DFT results

We ran rev-vdW-DF2 on 6L WS2 (AbA/BcB/AbA/BcB/AbA/BcB) (stacking sequence read from the bottom up, capital letters denote anions) (remark: not checked against measurements) and found that its Δz between the facing atomic planes of layers 1 and 2 (bottom layer = 1) is 3.051 Å, its Δz between the facing atomic planes of layers 2 and 3 (bottom layer = 1) is 3.051 Å, its Δz between the facing atomic planes of layers 3 and 4 (bottom layer = 1) is 3.051 Å, its Δz between the facing atomic planes of layers 4 and 5 (bottom layer = 1) is 3.051 Å and its Δz between the facing atomic planes of layers 5 and 6 (bottom layer = 1) is 3.052 Å.